Calculated properties

Calculations on Al6MoTi (space group P4/mmm) (uniaxial strain ε = +2% along [001]) with DFT (LDA) (remark: doubtful: it includes the strain energy of another functional's geometry) yield a strain energy of 11.12 meV atom⁻¹.